DFT results

## Nb₃WO₈ [C2/m], uniaxial strain ε = -0.75% along [010]
DFT-PBEsol results
strain energy: 0.611 meV per atom
σ_uniaxial (tensile > 0): -2.289 GPa

## WSiC₂ [P6₃mc]
MACE-MPA-0 (machine-learned potential) results
incompressibility: 191 GPa

## GeSi₅ [C2/m]
HSE06@PBE results
calculated bandgap: 0.89 eV

## orthorhombic RuB₂, uniaxial strain ε = -2.4% along [100]
DFT-PBE results
remark: without LO-TO splitting
ω_max(Γ): 834 cm-1

## BaMgFeH₆ [F-43m]
DFT-PBE results
cell volume per atom: 10.9 Å3/atom

## MoB₂ [P6₃/mmc], uniaxial strain ε = +1.5% along [1-100]
PET-MAD-S 1.6 (machine-learned potential) results
strain energy: 2.944 meV per atom
σ_uniaxial (tensile > 0): 6.776 GPa

## GeSiO₄ [Pmmm]
rigid-ion Morse (force field) results
cell volume per atom: 8.9 Å3/atom

## CuScOS [R3m]
DFT-PBEsol results
ΔH_f: -1.78 eV atom⁻¹